WC run on Hg3PbS4 (Pm-3m, no. 221) (remark: doubtful: it includes the strain energy of another functional's geometry) finished: energy of mixing from PbS and HgS in the Fm-3m structure = 29.38 meV/atom